Task: estimate the LAK on r2SCAN geometries result for an In atom (neighbours O at 2.06, 2.11, 2.13, 2.20, 2.26 and 2.39 Å; nearest metal In at 3.07 Å; 5.12 Å from the defect) at an O vacancy (charge +1; the missing O was bonded to 1 In, 1 Ga and 2 Zn; nearest metals Ga at 1.8 Å, Zn at 2.1 Å, Zn at 2.5 Å, In at 2.6 Å and Ga at 3.5 Å) in InGaZnO4 (amorphous, quench rate = 3 K/ps) (remark: a learned potential made the glass; it may ionize in a larger cell; this form is never the stable one in HSE06).
Answer: N_s↑ − N_s↓ in the atom's PAW sphere 0.003 electrons, on-site p spin magnetisation within the PAW radius 0.002 electrons and d spin density integrated over the atom's PAW sphere 0.001 electrons